DFT results

[GLLB-SC] CuPt-ordered Ga₀.₅Al₀.₅As (R3m, #160): calculated bandgap energy = 1.3 eV
[r2SCAN] HfWN (Cm, #8): ⟨d_NN⟩ (Hf site, 3-fold coordination) = 2.186 Å
[PBE] LuFe₅Al₇ (Imm2, #44): net spin moment = 0.6 μB/atom
[PBEsol] In₄Al₂N₃Sb₃ (P3m1, #156): formation energy = 0.2 eV atom⁻¹
[PBEsol] PdNi₆Cu₂Sn₃ (P3̄m1, #164), -3% biaxial strain in the (0001) plane: cell parameter a = 4.065 Å, cell length c = 10.59 Å, density = 10.32 g/cm³, average nearest-neighbour interatomic distance = 2.481 Å, shortest Cu nearest-neighbour distance = 2.467 Å, distance from Cu to its farthest first-shell neighbor = 2.653 Å
[PBE] Li₃FeN₂ (lithium iron nitride) (Ibam, #72), at 12 GPa: DOS within ~0.4 eV of E_F = 0.355 states/eV per atom, DOS spin polarization near E_F = -30.05 %, max. atomic spin moment m_s = 0.548 μ_B
[PBE] 3C-aluminum nitride: electron effective mass m* = 0.37 m0
[r2SCAN] NbMo₃ (Cmmm, #65), -2% uniaxial strain along [010]: cell parameter a = 3.196 Å, unit-cell edge length b = 4.424 Å, cell length c = 9.094 Å, density = 9.836 g/cm³, average nearest-neighbour interatomic distance = 2.729 Å, shortest Nb nearest-neighbour distance = 2.729 Å
[PBE] NbMoN₂ (Pmm2, #25): formation energy = -0.8 eV atom⁻¹
[optB88-vdW] ordered AlSe₀.₂₅S₀.₇₅ (P3m1, #156): electron effective mass m* = 0.51 m0
[PBE+U] MnSiO4 (P213): max. atomic spin moment m_s = 3.360 μ_B
[r2SCAN] LiAuSb (P-43m): formation energy = -0.3 eV atom⁻¹